At the MS0 level, Pb<sub>4</sub>SbAsBr<sub>2</sub> (space group I-4m2) (ε<sub>biax</sub> = +4.5% in the (001) plane) shows an elastic strain energy of 32.08 meV atom⁻¹ and an average of the two in-plane principal stresses (tension taken as positive) of 3.292 GPa.
According to r²SCAN, stannite Ag2ZnSiSe4 (space group I-42m) (-1% biaxial strain in the (001) plane) has an elastic strain energy of 1.001 meV atom⁻¹ and an average of the two in-plane principal stresses (tension taken as positive) of -0.647 GPa.
At the r²SCAN level, PbCd<sub>2</sub>ZnSe<sub>4</sub> (space group Cm) (ε<sub>biax</sub> = -0.8% in the (010) plane) shows an elastic strain energy of 0.904 meV atom⁻¹ and an average of the two in-plane principal stresses (tension taken as positive) of -0.546 GPa.
According to PET-MAD-S 1.6 (machine-learned potential), pavonite (AgBi<sub>3</sub>S<sub>5</sub>) (ε<sub>biax</sub> = +3% in the (100) plane) has an elastic strain energy of 7.799 meV atom⁻¹ and an average of the two in-plane principal stresses (tension taken as positive) of 1.600 GPa.
At the PET-MAD-S 1.6 (machine-learned potential) level, Ta<sub>3</sub>Nb<sub>7</sub> (space group C2/m) (ε<sub>biax</sub> = -0.5% in the (010) plane) shows an elastic strain energy of 0.280 meV atom⁻¹ and an average of the two in-plane principal stresses (tension taken as positive) of -0.487 GPa.
According to PBEsol, Ge<sub>3</sub>Si (space group P2<sub>1</sub>/m) (ε<sub>biax</sub> = -2% in the (001) plane) has an elastic strain energy of 9.937 meV atom⁻¹ and an average of the two in-plane principal stresses (tension taken as positive) of -3.721 GPa.
According to PET-MAD-S 1.6 (machine-learned potential), zinc blende InSb (space group F-43m) ((110) in-plane biaxial strain of +1.6%, no out-of-plane cell relaxation) has an elastic strain energy of 5.903 meV atom⁻¹ and an average of the two in-plane principal stresses (tension taken as positive) of 1.607 GPa.
According to r²SCAN, HfGeO4 (space group I41/a) (+6.75% shear strain between [110] and [001]) has an elastic strain energy of 11.98 meV atom⁻¹ and a shear stress σ<sub>s</sub> of 5.301 GPa.
At the SevenNet-l3i5 (machine-learned potential) level, α-BiFeO<sub>3</sub> (ε<sub>biax</sub> = +2% in the (11-20) plane) shows an elastic strain energy of 4.594 meV atom⁻¹ and an average of the two in-plane principal stresses (tension taken as positive) of 2.756 GPa.
According to PET-OMat-S+D3(BJ) (machine-learned potential), elpasolite Cs<sub>2</sub>KGaF<sub>6</sub> ([001] axis strained uniaxially by +3%) has an elastic strain energy of 2.728 meV atom⁻¹ and a uniaxial normal stress (compression negative) of 1.479 GPa.
According to PBEsol, W<sub>3</sub>MoO<sub>12</sub> (space group Pmmm) ((010) in-plane biaxial strain of +1.6%, no out-of-plane cell relaxation) has an elastic strain energy of 11.29 meV atom⁻¹ and an average of the two in-plane principal stresses (tension taken as positive) of 8.329 GPa.
According to PET-MAD-S 1.6+D3(BJ) (machine-learned potential), C<sub>6</sub>F<sub>4</sub>I<sub>2</sub> (space group P2<sub>1</sub>/c) ((001) in-plane biaxial strain of +2%, no out-of-plane cell relaxation) has an elastic strain energy of 0.915 meV atom⁻¹ and an average of the two in-plane principal stresses (tension taken as positive) of 0.358 GPa.
At the PET-OMat-S (machine-learned potential) level, Ti2Ni4ZnAl (space group P-3m1) (-1.2% uniaxial strain along [1-100]) shows an elastic strain energy of 0.982 meV atom⁻¹ and a uniaxial normal stress (compression negative) of -2.010 GPa.
At the PET-OMAD-S (machine-learned potential) level, BaSr<sub>2</sub>Ti<sub>3</sub>O<sub>9</sub> (space group P4/mmm) (ε<sub>biax</sub> = +0.5% in the (100) plane) shows an elastic strain energy of 0.641 meV atom⁻¹ and an average of the two in-plane principal stresses (tension taken as positive) of 1.699 GPa.
According to MACE-MPA-0 (machine-learned potential), IrF4 (space group Fdd2) (-1% biaxial strain in the (100) plane) (remark: doubtful: it relaxed to a cell whose proportions differ from the given one's by over 8%) has an elastic strain energy of 0.294 meV atom⁻¹ and an average of the two in-plane principal stresses (tension taken as positive) of -0.340 GPa.
According to MACE-MPA-0 (machine-learned potential), Co<sub>9</sub>AgCu<sub>2</sub> (space group P-1) (ε<sub>biax</sub> = -1% in the (001) plane) has an elastic strain energy of 1.886 meV atom⁻¹ and an average of the two in-plane principal stresses (tension taken as positive) of -2.603 GPa.